First-principles data

Compound, Theory, Shortest bond from adsorbate N to surface Ta [Å], N-H bond length within the adsorbate [Å], N-N bond length within the adsorbate [Å]
N2H4 adsorbate on an ε-TaN(10-11) slab with N termination, rev-vdW-DF2, 2.32, 1.03, 1.46